Calculated properties

At the RPBE on rescaled r2SCAN geometries level, F trapped at a vacancy of N in Nb2N [P-31m] (the lowest of the inequivalent N sites) (remark: not checked against measurements) shows a log10 of the vacancies per host atom needed to trap half of the F (100 °C) of -14.3, a log10 of the vacancies per host atom needed to trap half of the F (400 °C) of -8.3 and a log10 of the vacancies per host atom needed to trap half of the F (800 °C) of -5.4.

According to PBEsol on rescaled r2SCAN geometries, F trapped at a vacancy of V in V2N [P-31m] (remark: not checked against measurements) has a log10 of the vacancies per host atom needed to trap half of the F (100 °C) of -29.9, a log10 of the vacancies per host atom needed to trap half of the F (400 °C) of -16.9 and a log10 of the vacancies per host atom needed to trap half of the F (800 °C) of -10.9.

According to r2SCAN, F bound to the Al vacancy in titanium aluminum carbide (Ti2AlC) [P6_3/mmc] (remark: not checked against measurements) has a log10 of the vacancies per host atom needed to trap half of the F (100 °C) of -24.5, a log10 of the vacancies per host atom needed to trap half of the F (400 °C) of -13.8 and a log10 of the vacancies per host atom needed to trap half of the F (800 °C) of -8.8.